Simulation summary

r²SCAN+rVV10 shifted to the HSE06 gap predicts that LiNpICl4 (C2/m) has a refractive index n (λ → ∞) of 1.90, an ε_inf of 3.62, a n(589 nm) of 1.99, a Δn (long-wavelength limit) of 0.087, a Δn(589 nm) of 0.145 and an optical absorption edge at 1 μm⁻¹ (direct transitions only) of 2.61 eV. r²SCAN predicts that TlAg4F7 (P-1) has an energy above the convex hull of 58 meV/atom, a cohesive energy E_c of 3.05 eV atom⁻¹, a density ρ of 6.90 g/cc and a ΔE_f with SOC of -1.393 eV atom⁻¹. r²SCAN shifted to the HSE06 gap predicts that Ga2S3 (Imm2) has a computed offset of the absorption onset above the band gap of 0.41 eV, an optical absorption edge at 10 μm⁻¹ (direct transitions only) of 4.39 eV, an optical absorption coefficient for vertical transitions at a wavelength of 589 nm of 0.00 per μm and an ideal solar conversion efficiency of a 0.5 micron thick PV cell without phonon-assisted absorption of 5.0 %. r²SCAN predicts that LaPt3Ge2 (C2/m) has an occupation n_5d per La atom of 2.1, a DOS-weighted average of E − E_F over occupied La 5d states of -3.16 eV, an occupation n_4f per La atom of 0.2, a DOS-weighted average of E − E_F over occupied La 4f states of -2.31 eV, an occupation n_5d per Pt atom of 9.0 and a DOS-weighted average of E − E_F over occupied Pt 5d states of -3.73 eV. r²SCAN gives ScZrCoRu (F-43m) a magnetization M of 0.00 μ_B/atom. r²SCAN gives Dy2W3O12 (C2/c) a shear modulus G of 40.4 GPa, a Young's modulus (Y) of 104 GPa, a Poisson's ratio ν of 0.29, a density ρ of 7.78 g/cc, a hydrostatic bulk modulus of 81.6 GPa and a universal elastic anisotropy (A_U) of 0.52. In the lab, Dy2W3O12 (C2/c) shows a density of 7690 kg/m³. r²SCAN predicts that Pt5HgP (P4/mmm) has a mean imaginary part of the interband dielectric function from 800 to 2500 nm of 46. r²SCAN gives Pd3Pt4Sb (I4/mmm) an abs. cross section per particle volume (small sphere in water, 400–700 nm) of 14 μm²/μm³ and an abs. cross section per particle volume (small sphere in water, 700–1350 nm) of 3.0 μm²/μm³. r²SCAN predicts that wollastonite (CaSiO3) (P-1) has a m_e*[010] of 0.49 m₀, an electron effective mass m_e* at 8° from a of 0.50 m₀ and an electron mass 8° off the ab-plane normal of 0.53 m₀. r²SCAN predicts that Nd2Zn5Sn (Cmcm) has a bare Drude plasma energy of 2.98 eV, a lowest unscreened intraband plasma energy over electric-field directions of 1.97 eV, a lowest plasmon frequency of 13.25 eV, a −Re(ε)/Im(ε) at a wavelength of 633 nm of 0.08, a solar absorptance α_s (opaque) of 44 % and a daylight transmission at 10 nm thickness of 26 %. r²SCAN predicts that Li2PdO2 (Immm) has a single-crystal elastic constant C44 of 20.7 GPa, a single-crystal elastic constant C55 of 89.9 GPa and a single-crystal elastic constant C66 of 39.0 GPa. r²SCAN gives Rh4Ga3Sn (I4/mmm) a lightness (L*) of 75, a CIE a* of 1, a yellowness (b*) of 1 and a CIELAB chroma of 1. r²SCAN gives NiAuSn (F-43m) a V/N of 18.1 A^3/atom. r²SCAN+rVV10 predicts that Ag6ThBr12 (R-3) has an occupation n_4d per Ag atom of 9.8, a DOS-weighted average of E − E_F over occupied Ag 4d states of -2.96 eV, an occupation n_6d per Th atom of 2.1, an occupation n_5f per Th atom of 0.6, a DOS-weighted average of E − E_F over occupied Th 5f states of -2.00 eV and an occupation n_4p per Br atom of 5.4. r²SCAN predicts that Cu3Se2 (P-421m) has a single-crystal elastic constant C11 of 118 GPa, a single-crystal elastic constant C12 of 51.3 GPa, a single-crystal elastic constant C13 of 72.7 GPa, a single-crystal elastic constant C33 of 121 GPa, a single-crystal elastic constant C44 of 26.7 GPa and a single-crystal elastic constant C66 of 19.8 GPa. HSE06 predicts that Ca2PuI6 (C2/m) has a computed minimum direct energy gap of 1.05 eV. r²SCAN gives YNi2RhGa4 (R-3m) an ε_1 at 633 nm of -1.6 and an imaginary part of the relative permittivity at 633 nm of 15. r²SCAN gives Ca2GaAl2 (C2/m) a V/N of 24.1 A^3/atom. r²SCAN predicts that CaPdSn4 (Cmmm) has a Pd–Sn nearest-neighbor distance of 2.77 Å, a Sn–Sn nearest-neighbor distance of 2.92 Å and a Ca–Sn nearest-neighbor distance of 3.30 Å. r²SCAN gives Fe2IrPd (P4/mmm) an unsigned on-site spin magnetic moment (Fe, w/ SOC) of 3.28 μ_B. r²SCAN predicts that Sc4Cu2In5 (P2/m) (remark: metallic, and in good metals electrons carry most of the heat) has a Pugh's ductility index (B/G) of 1.71, a longitudinal sound velocity v_L of 4.60 km/s, a transverse acoustic velocity of 2.63 km/s, an average sound velocity of 2.93 km/s, a Debye characteristic temperature of 317 K and a theoretical minimum κ_L of 0.73 W/(m K). r²SCAN+rVV10 gives Rb3Ce2AcSe6 (C2/m) a computed electronic band gap of 1.08 eV. r²SCAN+rVV10 predicts that Bi3MnSe6 (R3) has a local magnetic moment on Mn of 3.97 μ_B. r²SCAN+U predicts that NiTiO3 (P1) has a single-crystal elastic constant C24 of 0.8 GPa, a single-crystal elastic constant C25 of -3.1 GPa, a single-crystal elastic constant C26 of 0.5 GPa, a single-crystal elastic constant C34 of 6.3 GPa, a single-crystal elastic constant C35 of 1.9 GPa and a single-crystal elastic constant C36 of -3.8 GPa.